DFT (r2SCAN) predicts that Ta2Fe (I4/mmm) has a shortest Ta–Fe bond length of 2.67 angstrom. DFT (r2SCAN) gives HoZnSn2 (P4/nmm) a R(450 nm) of 60 %, a R(550 nm) of 56 %, a R(633 nm) of 54 % and a R(650 nm) of 54 %. r2SCAN+rVV10 predicts that In2Bi (Cmcm) has a DOS at EF of 0.44 per eV per atom. r2SCAN shifted to the HSE06 gap predicts that KZnBr3·2H2O (P21/c) has a direct absorption onset at α = 1 μm⁻¹ of 5.17 eV, a calculated absorption onset relative to the band gap of 0.04 eV, a direct absorption onset at α = 10 μm⁻¹ of 5.89 eV, a direct optical absorption coefficient α at λ = 589 nm of 0.00 per μm and an ideal PCE at 0.5 μm absorber thickness (direct transitions only) of 0.0 %. DFT (r2SCAN) gives fluoride garnet Na3Li3In2F12 a pressure derivative of the band gap of 35.7 meV/GPa, a calculated V(dE_g/dV) of -1.57 eV, a calculated rate of change of the minimum vertical gap with the natural logarithm of volume of -1.57 eV and a bulk modulus B of 44.0 GPa. DFT (r2SCAN) gives TmNi3Ga2 (P6/mmm) an imaginary part of the interband dielectric function at 0.5 eV of 80, an imaginary part of the interband dielectric function at 0.75 eV of 53, an imaginary part of the interband dielectric function at 1 eV of 31, an imaginary part of the interband dielectric function at 1.25 eV of 23, an imaginary part of the interband dielectric function at 1.5 eV of 24 and an imaginary part of the interband dielectric function at 2 eV of 20. r2SCAN+rVV10 gives K2YP2S7 (C2) a mean Bader effective charge QB of K of 0.85 e, a mean Bader effective charge QB of Y of 2.05 e, a mean Bader effective charge QB of P of 1.52 e and a mean Bader effective charge QB of S of -0.97 e. GW (G₀W₀@r2SCAN) gives Lu2WO6 (P2/c) a calculated band gap of 5.18 eV.